First-principles data

r2SCAN predicts that CuGaW2O6 (R3) has a calculated band gap Eg of 0.00 eV. AM05 predicts that MgZnS2 (R3m) ((0001)-plane biaxial strain: -4.5%) has a calculated band gap Eg of 2.50 eV. HSE06 gives Al2B3N4P (Imm2) a calculated band gap Eg of 1.90 eV. DD-RSH-CAM+SOC gives SrBi2O6 (P-31m) (+4.5% (10-10) biaxial strain, out-of-plane dimension fixed) a calculated band gap Eg of 3.77 eV. When unstrained SrBi2O6 (P-31m) is measured, the optical gap is 2.0 eV (diffuse reflectance). B3LYP gives Sc2GaN3 (Immm) ((001)-plane biaxial strain: +1.2%) a calculated band gap Eg of 2.40 eV. PBE0 predicts that Th2NAsO (P3m1) ((0001)-plane biaxial strain: +1%) has a calculated band gap Eg of 2.28 eV. LDA predicts that Rb2Pt3Te4 (Fmmm) has a calculated band gap Eg of 0.50 eV. r2SCAN gives LaIrSiO (P4/nmm) a calculated band gap Eg of 0.00 eV. HSE06 gives Al5As2Sb3 (R-3m) ((11-20)-plane biaxial strain: -1%) a calculated band gap Eg of 0.00 eV. HSE06 predicts that ScCu2GaO4 (P-3m1) has a calculated band gap Eg of 2.49 eV. evGW@r2SCAN gives Ga2AlInP4 (Cm) a calculated band gap Eg of 1.31 eV. N12 gives MgZr3N (Pm-3m) (keeping the MgTi3N lattice) a calculated band gap Eg of 0.00 eV. TM gives Sn3As2S6 (P-3) a calculated band gap Eg of 0.40 eV. HSEsol predicts that Sr2AlVO6 (Fm-3m) has a calculated band gap Eg of 2.57 eV. PBEsol+DMFT predicts that TaW2Mo (C2/m) has a calculated band gap Eg of 0.00 eV. PBEsol predicts that nickel disilicide (Fm-3m) ([110] axis strained by +3%, remaining dimensions unchanged) has a calculated band gap Eg of 0.00 eV. HSE06 gives Ca4TeSe3 (Pm-3m) a calculated band gap Eg of 2.79 eV. HSE06 predicts that AlNiCu (P4mm) has a calculated band gap Eg of 0.00 eV. r2SCANh predicts that RbPbSbCl6 (P312) (at a pressure of 0.5 GPa) has a calculated band gap Eg of 3.85 eV. HSEsol+SOC gives AgSn (Pmma) (keeping the AgAl lattice) a calculated band gap Eg of 0.00 eV. GW (G0W0 from PBEsol) predicts that BAs (R-3m) has a calculated band gap Eg of 0.94 eV. Experiment gives BAs (zincblende, F-43m) a band gap of 1.82 eV. SOGGA gives Au2AgZn (P4/mmm) a calculated band gap Eg of 0.00 eV. HSE06 gives NiCu2Sn2 (P-6m2) a calculated band gap Eg of 0.00 eV. PBEsol+DMFT predicts that Ba2V2Se2OF2 (I4/mmm) (+1.5% uniaxial strain along [100]) (remark: not the ground state) has a calculated band gap Eg of 1.82 eV. HSE06 predicts that Si5GeSn4 (R3m) (remark: doubtful) has a calculated band gap Eg of 0.24 eV. HSE06+D3 gives ZrAs2O6F2 (P-3m1) a calculated band gap Eg of 5.87 eV. HSE06 predicts that KAlPH (P63mc) has a calculated band gap Eg of 3.10 eV. LDA gives Hf3S2Se2Te2 (P3m1) (-1.5% biaxial strain in the (0001) plane) a calculated band gap Eg of 0.00 eV. HSE06 gives Pt3Ir3GeSi2 (P-62m) a calculated band gap Eg of 0.00 eV. optPBE-vdW predicts that ScCu4Cd (F-43m) ((110)-plane biaxial strain: -1.2%) has a calculated band gap Eg of 0.00 eV. rVV10 predicts that SbNS2Cl6 (Immm) (at 0.5 GPa) has a calculated band gap Eg of 0.88 eV. HSE12 predicts that GeSiC (Imm2) (+1.5% axial strain in the [100] direction) has a calculated band gap Eg of 0.71 eV.